[N12] monoclinic Y8IrZn2 intermetallic (space group C2/m), (1 1 0) surface, 4.8 Å thick: density of states within about 0.2 eV of the Fermi level = 1.254 states/eV per atom
[v2-sregTM] TiAl5 (space group C2/m): density of states within about 0.2 eV of the Fermi level = 0.676 states/eV per atom
[r²SCAN] CrB-type YGe (space group Cmcm): density of states within about 0.2 eV of the Fermi level = 0.454 states/eV per atom, mean Fermi velocity = 5.127 10⁵ m/s
[OFR2] tetragonal BaPtIn3 intermetallic (space group I4mm): density of states within about 0.2 eV of the Fermi level = 0.502 states/eV per atom
[HSEsol] SrPdAuSn2 (space group P4/nmm), (100) surface, 9.3 Å film: density of states within about 0.2 eV of the Fermi level = 0.450 states/eV per atom
[WC] tetragonal hafnium tantalum nitride (Hf4TaN4) (space group I4/m): density of states within about 0.2 eV of the Fermi level = 0.296 states/eV per atom
[GGA-PBEsol] MgAg2Cu (space group I4/mmm), (100) surface, 10.0 Å film: density of states within about 0.2 eV of the Fermi level = 0.355 states/eV per atom
[GGA-PBEsol] NaZr2AsTe2 (space group R-3m), (11-20) surface, 4.0 Å film: density of states within about 0.2 eV of the Fermi level = 0.439 states/eV per atom
[HSE06] tetragonal Ti5Ru4Cu intermetallic (space group P4/m), (1 0 1) surface, 11.1 Å thick: density of states within about 0.2 eV of the Fermi level = 0.511 states/eV per atom
[HSE06] trigonal scandium carbide (Sc2C) (space group P-3m1), (10-10) surface, 14.2 Å thick: density of states within about 0.2 eV of the Fermi level = 0.601 states/eV per atom
[EV93] tetragonal Zr8Au intermetallic (space group I4/mmm): density of states within about 0.2 eV of the Fermi level = 1.331 states/eV per atom
[GGA-PBEsol] Fe4Co3 (space group R-3m), (0001) surface, 11.3 Å film: density of states within about 0.2 eV of the Fermi level = 0.706 states/eV per atom, spin polarisation near the Fermi level = -47.50 %, largest spin moment on one atom = 3.000 μB
[LDA] orthorhombic ordered Sb2Se1.5Te1.5 (space group Immm), (0 0 1) surface, 10.8 Å thick (remark: doubtful): density of states within about 0.2 eV of the Fermi level = 0.428 states/eV per atom
[optB88-vdW] monoclinic Rh5NiIn6 intermetallic (space group P2/m), (0 0 1) surface, 6.8 Å thick: density of states within about 0.2 eV of the Fermi level = 0.443 states/eV per atom
[r²SCAN] magnesium aluminum boride (MgAl2B6), (10-10) thin film, ~14 Å slab cut parallel to {11-20} of the hexagonal parent structure, with In occupying the outermost Al sites: density of states within about 0.2 eV of the Fermi level = 0.157 states/eV per atom
[r²SCAN] orthorhombic MgZn6Ga2 intermetallic (space group Immm), (0 1 0) surface, 14.9 Å thick: density of states within about 0.2 eV of the Fermi level = 0.278 states/eV per atom
[GGA-PBEsol] tetragonal Ni2YbB2C (space group I4/mmm): density of states within about 0.2 eV of the Fermi level = 0.764 states/eV per atom
[rMS-RPBEl] Nb2W3Mo6 (space group C2/m), (100) surface, 14.2 Å film: density of states within about 0.2 eV of the Fermi level = 0.635 states/eV per atom
[vdW-DF-cx] orthorhombic nickel hafnium silicide (Ni2HfSi) (space group Pmma): density of states within about 0.2 eV of the Fermi level = 0.538 states/eV per atom
[optB86b-vdW] fluorite PaO2, (3 1 1) surface, 8.1 Å thick: density of states within about 0.2 eV of the Fermi level = 1.525 states/eV per atom
[GGA-PBEsol] tetragonal Fe4Zn3 intermetallic (space group I4/mmm), (1 0 1) surface, 8.6 Å thick: density of states within about 0.2 eV of the Fermi level = 0.872 states/eV per atom, spin polarisation near the Fermi level = -24.27 %, largest spin moment on one atom = 2.727 μB
[optB88-vdW] Mg4PtPdGe2 (space group P-6m2), (11-20) surface, 4.4 Å film: density of states within about 0.2 eV of the Fermi level = 0.463 states/eV per atom
[r²SCAN] rhombohedral Ta5Ni8 intermetallic (space group R-3m), (10-11) surface, 4.1 Å thick: density of states within about 0.2 eV of the Fermi level = 1.161 states/eV per atom
[HSE06] tetragonal CaRu4Sn6 intermetallic (space group I-42m), (0 0 1) surface, 14.7 Å thick: density of states within about 0.2 eV of the Fermi level = 0.447 states/eV per atom